Calculated properties

## alpha-SrGeP₂O₈, neutral native phosphorus interstitial, 48-atom host supercell
r²SCAN+D3(BJ) results
net magnetic moment of the simulation cell (spin only): 1 μB
maximum local spin moment: 0.170 μB

## magnesium cadmium zinc selenide MgCd₂Zn₃Se₆ (Cm), neutral vacant zinc site (site 3 of 3), 36-atom host supercell
DFT-PBEsol results
remark: doubtful: the moment doesn't fit the electron count, so bands are partly filled on this k-mesh
net magnetic moment of the simulation cell (spin only): 0.610 μB
maximum local spin moment: 0.093 μB

## GeSe2 (I-42d), Cr substituting for Ge, 1 in 10
r²SCAN+rVV10 results
net magnetic moment of the simulation cell (spin only): 2 μB
maximum local spin moment: 2.222 μB

## manganese chromium tin oxide MnCr₂SnO₆ (R3), iron-on-chromium substitution (site 2 of 2), sublattice concentration 1/8
r²SCAN+rVV10 results
net magnetic moment of the simulation cell (spin only): 6 μB
maximum local spin moment: 4.258 μB

## magnesium iridium indium oxide Mg₂IrInO₆ (R3), nickel-on-iridium substitution, sublattice concentration 1/4
DFT-PBEsol results
remark: not the ground state
net magnetic moment of the simulation cell (spin only): 7 μB
maximum local spin moment: 1.013 μB

## magnesium cadmium zinc telluride Mg₂CdZnTe₄ (Cm), antimony-on-tellurium substitution (next to 2 Cd, 1 Mg and 1 Zn), sublattice concentration 1/16
LAK results
remark: doubtful: the moment doesn't fit the electron count, so bands are partly filled on this k-mesh
net magnetic moment of the simulation cell (spin only): 0.760 μB
maximum local spin moment: 0.187 μB

## intermetallic Sr₅Ca (Pmmn), zirconium-on-calcium substitution, sublattice concentration 1/4
DFT-PBEsol results
remark: doubtful
net magnetic moment of the simulation cell (spin only): 7.945 μB

## aluminum bromide AlBr₄ (P1̄), neutral lithium in an interstitial position, 30-atom host supercell
PBEsol+D3 results
net magnetic moment of the simulation cell (spin only): 1 μB
maximum local spin moment: 0.316 μB

## CaAlSiO₄F (C2/c), indium-on-silicon substitution, sublattice concentration 1/4
r²SCAN+rVV10 results
net magnetic moment of the simulation cell (spin only): 1 μB
maximum local spin moment: 0.407 μB

## KBO2 (R-3c), Sn substituting for B, 1 in 12
DFT-r2SCAN results
net magnetic moment of the simulation cell (spin only): 1 μB
maximum local spin moment: 0.236 μB

## Mg3MnN3 (P3), neutral Mn vacancy, 42-atom cell
MGGAC results
remark: doubtful: the moment doesn't fit the electron count, so bands are partly filled on this k-mesh
net magnetic moment of the simulation cell (spin only): 0.815 μB
maximum local spin moment: 1.984 μB

## vanadium niobium oxide VNbO₄ (C2/c), neutral vacant oxygen site (3-fold site), 24-atom host supercell
DFT-r2SCAN results
net magnetic moment of the simulation cell (spin only): 8 μB
maximum local spin moment: 1.837 μB

## calcium gallium oxide CaGa₄O₇ (C2/c), tungsten-on-calcium substitution, sublattice concentration 1/4
DFT-r2SCAN results
remark: doubtful: the moment doesn't fit the electron count, so bands are partly filled on this k-mesh
net magnetic moment of the simulation cell (spin only): 3.037 μB
maximum local spin moment: 1.617 μB

## magnesium molybdenum indium oxide Mg₂MoInO₆ (R3), calcium-on-magnesium substitution (site 1 of 2), sublattice concentration 1/8
r²SCAN+D3(BJ)-ATM results
remark: doubtful: the cell isn't fully relaxed
net magnetic moment of the simulation cell (spin only): 4 μB
maximum local spin moment: 0.689 μB

## PbFe₂P₄O₁₄ (P1̄), fluorine-on-oxygen substitution (site 1 of 7), sublattice concentration 1/28
DFT-PBEsol results
remark: not the ground state
net magnetic moment of the simulation cell (spin only): 19 μB
maximum local spin moment: 3.897 μB

## Ga₄Al₃As₆Sb (R3m), germanium-on-gallium substitution (site 1 of 4), sublattice concentration 1/12
DFT-r2SCAN results
remark: doubtful
net magnetic moment of the simulation cell (spin only): 0.250 μB
maximum local spin moment: 0.038 μB

## calcium manganese tantalum oxide Ca₂MnTaO₆ (P2₁/m), neutral vacant tantalum site, 40-atom host supercell
r²SCAN+rVV10 results
net magnetic moment of the simulation cell (spin only): 11 μB
maximum local spin moment: 2.589 μB

## CsTaP₂O₈ (C2/m), neutral native phosphorus interstitial, 48-atom host supercell
DFT (LDA) results
net magnetic moment of the simulation cell (spin only): 1 μB
maximum local spin moment: 0.202 μB

## lithium vanadium fluoride LiVF₆ (C2/m), oxygen-on-fluorine substitution (site 2 of 2), 16.7% O substitution
DFT-PBEsol results
net magnetic moment of the simulation cell (spin only): 1 μB
maximum local spin moment: 0.658 μB

## ScNi₂AsO₆ (R3), titanium-on-scandium substitution, sublattice concentration 1/4
DFT-r2SCAN results
net magnetic moment of the simulation cell (spin only): 1 μB
maximum local spin moment: 1.627 μB

## barium lead iodide BaPb₂I₆ (R3̄m), neutral iodine on the lead site, 36-atom host supercell
r²SCAN+D3(BJ) results
net magnetic moment of the simulation cell (spin only): 1.002 μB
maximum local spin moment: 0.308 μB

## alpha-quartz SiO₂, sodium-on-silicon substitution, 16.7% Na substitution
TM results
remark: doubtful: the cell's symmetry or starting geometry may have kept it from a lower structure
net magnetic moment of the simulation cell (spin only): 2.999 μB
maximum local spin moment: 0.608 μB

## demicheleite-(Cl) (BiSCl) (Pnma), Mg substituting for Bi, 25% Mg
LDA (VWN) results
remark: doubtful: the moment doesn't fit the electron count, so bands are partly filled on this k-mesh
net magnetic moment of the simulation cell (spin only): 0.659 μB
maximum local spin moment: 0.258 μB

## barium bismuth niobium oxide Ba₂BiNbO₆ (R3), neutral native niobium interstitial, 30-atom host supercell
DD-RSH-CAM results
remark: doubtful
net magnetic moment of the simulation cell (spin only): 0.500 μB
maximum local spin moment: 0.204 μB